Computed values

compound & case & functional & remark & co-adsorption energy of both molecules before reaction (negative if bound) [eV] \\
\hline
β-Si3N4(0001) with 6.0 NH2 and 6.0 NH per nm² & etch step (*N)2SiF2 + HCl(g) + NH3(g) → (*N)SiClF2 + *NH + NH3(g) (HCl breaking the Si-N back bond, with NH3 as the proton's relay; once the site has reacted with 1 HF; the site also has a dative bond to *NH2), 1.50 nm² cell & r2SCAN+rVV10 & not checked against measurements; a proton is already shared or passed in the adsorbed state & -1.71 \\
α-cristobalite SiO2(101) with 4.9 single silanols per nm² & etch step (*O)SiF3 + HCl(g) + NH3(g) → *OH + NH3(g) + SiClF3(g) (HCl breaking the last Si-O back bond, with NH3 as the proton's relay; once the site has reacted with 2 HF), 1.63 nm² cell & rev-vdW-DF2//r2SCAN+rVV10 & not checked against measurements; a proton is already shared or passed in the adsorbed state & -1.92 \\
non-crystalline Si$_2$N$_2$O with functional groups at areal densities of 1.7 nm⁻² (NH$_2$), 3.4 nm⁻² (OH) and 3.4 nm⁻² (NH) & etch step (*NH)2(*O)SiF + HF(g) + H2O(g) → (*NH)2SiF2 + *OH + H2O(g) (HF breaking the Si-O back bond, with H2O as the proton's relay), starting coordination of the Si site: 1 F at 1.59 Å + 1 O at 1.64 Å + 2 N at 1.69, 1.71 Å, scissile bond 1.64 Å, A$_{cell}$ = 1.18 nm² & rev-vdW-DF2//r2SCAN+rVV10 & not checked against measurements; a proton is already shared or passed in the adsorbed state; one patch of a glass that a learned potential made; one site of one small amorphous model; the surface is metastable, as it has a lower form & -1.58 \\